DFT results

At the r2SCAN with semicore states level, a Zn atom (bonded to 4 O at 1.91 to 2.09 Å) in low-density amorphous InGaZnO₄ (5.24 g/cm³) (quenched sample no. 8, free of defects) (remark: such values missed their lab check; a learned potential made the glass) shows a QCC C_Q for Zn-67 of 26.2 MHz.
At the collision-limit rate theory on r2SCAN-D4//ωB97X-D3(BJ) level, the gas-phase protolysis AlCl3 + (CH3)3CNH2 → Al((CH3)3CNH)Cl2 + HCl (remark: the same calculation in ωB97M-V missed its lab check on rates; no saddle was found, and the real rate may be far lower; the pair may be trapped as a complex) shows a log10 of an upper limit on the rate constant (cm³ molecule⁻¹ s⁻¹) at 100 °C in the high-pressure limit of -18.2, a log10 of an upper limit on the rate constant (cm³ molecule⁻¹ s⁻¹) at 200 °C in the high-pressure limit of -16.6, a log10 of an upper limit on the rate constant (cm³ molecule⁻¹ s⁻¹) at 300 °C in the high-pressure limit of -15.5 and a log10 of an upper limit on the rate constant (cm³ molecule⁻¹ s⁻¹) at 400 °C in the high-pressure limit of -14.8.
At the DD-r2SCAN level, an Au interstitial defect in baddeleyite-type hafnium dioxide (energetically preferred configuration in each charge state) (remark: a doubtful state; not checked against measurements) shows a relaxation volume ΔV_rel of the -1 charge state, Fermi energy at the valence band edge of 13.6 Å³, a relaxation volume of the defect with charge -1, electron chemical potential at the CBM of 12.3 Å³, a strain derivative of the defect formation energy, dE_f/dε, for biaxial tension in the (001) plane, q = -1, EF at the VBM of -182 meV/% and a strain sensitivity of the charged-state formation energy at the VBM, q = -1, uniaxial tensile stress along [100], signed per unit tensile strain of -87 meV/%.
According to ωB97M-V//ωB97X-D3(BJ), gas-phase Mo(CO)₄(OH₂) fragmentation yielding Mo(CO)₃(OH₂) and CO (remark: not checked against measurements) has a bond dissociation energy at 0 K of 1.43 eV.
At the RPBE level, In/Cu(111) (single adatom) (unreacted with the surface) (remark: the same calculation in r2SCAN+rVV10 missed its lab check) shows a binding energy relative to the free atom (positive = bound) of 2.17 eV.
According to r²SCAN, Ar bound to the Al vacancy in nickel monoaluminide (NiAl) (Pm3̄m) (Ar coordinated by 8 Ni and 6 Al, vacancy formation energy included, Ar referenced to Ar gas and removed Al to elemental Al) (remark: not checked against measurements) has a heat of solution without zero-point correction of 8.58 eV and a solution energy E_sol including zero-point energy of 8.61 eV.
At the PBE0-D3(BJ)//ωB97X-D3(BJ) level, the gas-phase dissociative electron attachment e⁻ + InCl2(NMe2) → InCl2⁻ + NMe2 (remark: not checked against measurements) shows a thermochemical threshold at 0 K of -1.01 eV.
According to rev-vdW-DF2, Al(acetylacetonato)(CH₃)₂ on a (111)-oriented Rh substrate (acac: acetylacetonate) (remark: this method missed its lab check; a bond is so stretched that an adsorbate may be little more than its pieces; some starts fell apart, so it may be short-lived) has an adsorbate binding energy (negative = attractive) of -2.18 eV and a formation energy relative to Al(s), CH₄(g), H₂O(g) and H₂(g) of 2.49 eV.
At the scalar-relativistic LDA level, an isolated pair of neutral F and Ni atoms (lowest electronic state found, relative to the separate atoms) (remark: not checked against measurements) shows an interaction potential at an internuclear distance of 0.125 Å of 12007.5 eV, an interaction potential at an internuclear distance of 0.15 Å of 8648.3 eV, an interaction potential at an internuclear distance of 0.2 Å of 4895.4 eV, an interaction potential at an internuclear distance of 0.25 Å of 3048.4 eV, an interaction potential at an internuclear distance of 0.3 Å of 2044.1 eV and an interaction potential at an internuclear distance of 0.35 Å of 1411.3 eV.
According to r2SCAN+rVV10, a vacuum-separated Hf₀.₅Zr₀.₅O₂ (110) slab containing 8 cation planes and constructed from the non-centrosymmetric orthorhombic structure (space group Pca2_1) (polar axis along c, alternating Hf and Zr planes, 3 HCl adsorbed per 37 Å² surface cell on each side) (remark: not checked against measurements) has a relative polar displacement (film center/bulk, along P_bulk) of 89 %, an in-plane polar displacement of cations relative to anions at the film centre (magnitude) of 0.257 Å and a magnitude of the cation off-centring relative to the anions, perpendicular to the surface, at the centre of the film of 0.000 Å.
According to CCSD(T)//PBE0-D3(BJ), the gas-phase reaction Ru(CH2CHCHCH2)(CO)3 → Ru(CH2CHCHCH2)(CO)2 + CO (remark: the same calculation in ωB97M-V missed its lab check) has an enthalpy of reaction at 298 K of 163.7 kJ/mol.
At the HSE level, K substituting for Ga in zincblende gallium(III) arsenide shows a shortest K–As separation, defect charge 0 of 2.85 Å, a K dopant offset from the lattice site at q = 0 of 1.32 Å, a shortest K–As separation, defect charge -1 of 2.78 Å, a K dopant offset from the lattice site at q = -1 of 1.20 Å, a shortest K–As separation, defect charge -2 of 2.81 Å and a K dopant offset from the lattice site at q = -2 of 1.09 Å.
According to PBEsol + Landauer transport, the metal/barrier/metal stack of bcc Mo(110), 7 atomic planes of N-terminated NaCl-structure TiN(111), and bcc Mo(110) (bottom → top, 10:9:10 surface cells, ε_max = 0.9%, close-packed rows ∥) (remark: the same calculation in r2SCAN missed its lab check on sharp joins of pure metals; an idealized interface) has an area-specific resistance of 2.30 fΩ m², an average electron reflection coefficient of 73.3 % and a Landauer conductance per unit cross-sectional area of 0.3185 ×10¹⁵ S/m².
According to r²SCAN, an extra Zn atom in amorphous LaAlO3 (mean over cells' lowest sites) (remark: not checked against measurements; a learned potential made the glass) has a (2+/0) level relative to the valence band maximum of 2.96 eV.
At the CCSD(T)//ωB97X-D3(BJ) level, the gas-phase dissociative electron attachment e⁻ + SnMeI2 → SnI2 + CH3⁻ (remark: not checked against measurements) shows a thermochemical threshold at 0 K of 1.02 eV.
According to RPBE, Co at the Cu(111)/C-terminated 3C-SiC(1̄1̄1̄) coincidence interface (0.72 nm² of interface per solute atom, surface cell ratio 13:9, relative rotation 13.9°, residual SiC strain -1.4% / -1.4%) (remark: the same calculation in r2SCAN missed its lab check; an idealized interface, with no sites tried inside the SiC) has a Rice-Wang ΔW_sep per solute, solute retained on the cleaved Cu surface (< 0 embrittling) of 0.20 eV.